| Crystal | Case | Method | DOS near EF (about ±0.2 eV) [states/eV per atom] | Spin polarisation of the electronic states near the Fermi level [%] | Maximum spin magnetic moment on a single atom [μ_B] |
|---|---|---|---|---|---|
| ordered MnSe0.5Te0.5 | two-dimensional (2D) nanosheet | LDA | 0.713 | 23.02 | 1.342 |